crystal & space group & case & method & result \\
\hline
orthorhombic Ca₂SiO₄ & Pbam & - & DD-RSH-CAM & calculated E_gap 6.79 eV \\
tetragonal TaZr₄B₂ & I4/mcm & - & DFT-r2SCAN & atomic volume 18.2 Å³/atom \\
orthorhombic WTiInN₂ & Cmcm & - & DFT-r2SCAN & atomic volume 13.8 Å³/atom \\
monoclinic MgGeO₄H₂ & P2₁ & - & r²SCAN+rVV10 & atomic volume 7.8 Å³/atom \\
trigonal Cu₅K₃Te₄ & P-3m1 & - & HSE06+D3 & atomic volume 26.2 Å³/atom \\
cubic Sn₃PbTe₄ & Pm-3m & - & DFT-HSE06 & calculated min. direct gap 0.21 eV \\
cubic TaAu₃Se₄ & P-43m & (110) surface & r²SCAN+rVV10 & surface energy σ 0.55 J/m² \\
Ta4Si3 & Pnma & - & DFT-r2SCAN & enthalpy of formation -0.54 eV atom⁻¹ \\